Task: estimate the r²SCAN on r²SCAN+rVV10 geometries result for an isolated slab with 6 metal-atom layers built from bulk P21/c ZrO$_{2}$ in the ($\bar{1}$11) orientation (bare, doped with 1 La for Zr and 1 F for O per 44 Å² cell, dopants in the middle layers) (remark: not checked against measurements).
Answer: lanthanum dissolution energy (hexagonal La$_{2}$O$_{3}$ + HF in, monoclinic ZrO$_{2}$ + H$_{2}$O out) 0.050 eV per La and magnitude of the dopant-induced change in the vacuum potential step across the slab 0.38 eV

Task: estimate the PBEsol result for GaN:Lu (33.3 cat%), layered hexagonal structure with the layers fixed flat (clamped to the wurtzite phase's (0001) plane at -1% biaxial strain, one quasi-random Ga32Lu16N48 cell) (remark: not checked against measurements).
Answer: ΔE relative to the wurtzite film 375.4 meV per formula unit

Task: estimate the harmonic transition-state theory on RPBE//rev-vdW-DF2 result for the reaction Rh(cyclo[CH2CH2CHCHCH2CHCHCH])(acac)* → Rh(acac)* + cyclo[CH2CH2CHCHCH2CHCHCH]* on Rh(100) (acac: acetylacetonate) (remark: only an estimate, as no saddle converged).
Answer: log10(k$_{f}$/s⁻¹) at 200 °C 0.8, log10(k$_{f}$/s⁻¹) at 300 °C 3.1, log10(k$_{f}$/s⁻¹) at 400 °C 4.7 and log10 of the reverse rate coefficient in s⁻¹ per surface site at 300 °C, for unit coverages of the reacting species -0.3

Task: estimate the binary-encounter-Bethe (BEB) theory on Hartree-Fock orbitals with an ωB97M-V threshold result for gaseous AlCl3(PH3) (name: trichloro(phosphine)aluminium) (remark: this method missed its lab check).
Answer: σ$_{max}$ (total electron-impact ionization) 16.3 Å²

Q: What does r²SCAN ΔSCF on HSE06 geometries give for an O atom (bonded to 2 Si at 1.61 to 1.66 Å with an angle of 140°; 3.7 Å from the defect's centre; at the interface) at a Si dangling bond (backed by three Si, a centre of the Pb family) (charge -1; 1.2 Å into the Si from the interface) in a stack of SiO$_{2}$ film on the Si(111) substrate in model 2 (remark: atoms' shifts narrowly missed their lab check; one small model of the interface)?
A: The ΔBE(O 1s) vs. the interior mean of defect-free amorphous SiO$_{2}$ is -1.43 eV.

Q: What does r2SCAN give for vacancy-mediated zirconium diffusion in tungsten (space group Pm$\bar{3}$n) (on W's site, paired with a vacancy of W)?
A: The QTAIM charge of Zr in the ground-state configuration is 1.48 e, the magnetic moment of Zr in the lowest-energy state is 0 Bohr magnetons, the ΔV$_{rel}$ (ground state) is -2.3 Å3 and the d$_{min}$(Zr-W) in the lowest-energy configuration is 2.76 Å.

Task: estimate the ωB97M-V/C-PCM//B3LYP-D4 result for the oxidation of the Si-Ge bond in the SiGe cluster model SiH(GeH$_{3}$)(SiH$_{3}$)-GeH$_{3}$ by aqueous peracetic acid (3 further explicit waters, etchant at 1 mol/L, an alternative to the lowest path found, multistep oxidation) (remark: this method missed its lab check; rough, as a constrained structure stands in for a saddle; ωB97M-V's barriers for Ge and SiGe are far above those from measured etch rates).
Answer: ΔG‡(25 °C, largest rise from reactants or any earlier minimum) 132.0 kJ/mol

Task: estimate the RPBE//r²SCAN+rVV10 result for the reaction Ga* + 3 F* + CF3COOH(g) → Ga vacancy + GaF2(CF3COO)(g) + HF(g) at a top Ga atom (originally bonded to 5 F) on GaF$_{3}$(01$\bar{1}$2) at its fivefold site (2.01 nm² cell) (remark: r2SCAN+rVV10 missed its lab check on which materials etch).
Answer: energy of the overall reaction per atom removed 2.13 eV

Task: estimate the r²SCAN on r²SCAN+rVV10 geometries result for a C atom (in C9H24N3Zr; bonded to 2 H, N and C; one of 3 alike) of the adsorbed product of the step O-H* + Zr(NEtMe)4 → O-Zr(NEtMe)3* + HNEtMe on hydroxylated (0001) surface of α-Al$_{2}$O$_{3}$ with a bridging OH density of 15.3 nm⁻² (coverage 0.73 per nm²) (remark: the product may have lower forms).
Answer: ground-state QTAIM charge of C 0.41 e, Bader charge of C with the core hole (hole charge included) -0.72 e, gain in QTAIM electron population of the adsorbate due to the core hole (exaggerates the charge transfer) 0.11 and peak-to-peak variation of the initial-state carbon 1s shift among like atoms 0.11 eV

Task: estimate the LDA result for Hf$_{0.5}$Zr$_{0.5}$O$_{2}$, tetragonal, S.G. P42/nmc, cation sites 3.12% Sr and 6.25% Ta (stress-free, one quasi-random Zr15Hf14Ta2SrO64 cell) (remark: not checked against measurements; the tetragonal cell is distorted, and is tetragonal only on average).
Answer: pseudocubic short-axis length 5.050 Å, intermediate edge length of the pseudocubic cell 5.057 Å and longest pseudocubic lattice constant 5.105 Å

Q: What does rev-vdW-DF2 give for the elementary step Al(CH$_{3}$)F$_{2}$* → AlF$_{2}$* + CH$_{3}$* on RuAl(110) with mixed Al/Ru termination?
A: The Al–C distance in the transition state, breaking bond is 2.29 Å, the absolute value of the transition-state imaginary frequency, frozen slab is 70 cm-1, the net charge on the adsorbate at the saddle point (Bader partitioning) is -0.01 e and the ZPE(TS) − ZPE(reactant state) is -0.02 eV.

Task: estimate the TASK on r²SCAN+rVV10 geometries result for sulfur-doped 2H-WSe$_{2}$ (P63/mmc) at a doping level of 3.2×10²⁰ atoms/cm³ (1% Se-site substitution) (bulk layered crystal, periodic array of neutral dopants, at the undoped r2SCAN+rVV10 lattice, no spin-orbit coupling) (remark: the same calculation in HSE06 missed its lab check).
Answer: theoretical ΔE$_{g}$ on doping (host-like band edges) 0.001 eV

Q: What does r²SCAN+rVV10//rev-vdW-DF2 give for dissociation of adsorbed HF into F* and H* on Ru(0001) at a F precoverage of 11.8 nm⁻² (1.02 nm² cell) (remark: the same calculation in rev-vdW-DF2 missed its lab check on clean surfaces' barriers; it binds differently on the clean surface)?
A: The E$_{TS}$(covered) − E$_{TS}$(clean), both relative to the gas phase is 1.07 eV.

Task: estimate the DD-PBE0 on HSE06 geometries result for a sulfur–carbon defect pair (SO–CO) in monoclinic hafnium oxide (space group P2$_{1}$/c) (charge +1, spin 1/2, on the O site with 3 Hf at a mean 2.08 Å and the O site with 3 Hf at a mean 2.08 Å, about C1 symmetry, nucleus: Hf with 6 O at 2.04 to 2.23 Å and 1 C at 2.37 Å, 2.37 Å from the atom with the most spin).
Answer: net spin within the atom's Voronoi cell 0.043 electrons

Q: What does RPBE//rev-vdW-DF2 give for NH$_{2}$NH(ad) on a Mo(110) slab preloaded with 2.3 C5H4Et groups per nm² (1.75 nm² cell) (remark: the same calculation in rev-vdW-DF2 missed its lab check on clean surfaces)?
A: The E$_{f}$ (vs. NH$_{3}$(g), H$_{2}$(g)) is 1.79 eV.

Task: estimate the PBEsol + non-self-consistent spin-orbit coupling on rescaled r²SCAN geometries result for a free-standing 3.1 nm thick (0001) film of Pd2Al3 (space group P-3m1) (30 atomic layers, both faces Al-terminated and cut 1.02 Å above the next Pd layer, 300 K, current along [1-100]) (remark: not checked against measurements).
Answer: ballistic conductance normalised to width 21.6 G₀/nm, conductance per unit cross-section in the ballistic limit 0.543 ×10¹⁵ S/m², ballistic conductance per unit area normalised by its bulk value 0.958 and (σ/τ)/(σ/τ)_bulk at equal constant τ 0.895